Formula & Theory & Work of separation [J/m²] & Shortest distance across [Å] & Interface dipole [eV] \\
\hline
orthorhombic Na2PtO2 (001) covered by cubic TiPtSn (110), coincidence cell 2 & r2SCAN+rVV10 & 1.07 & 1.91 & 2.21 \\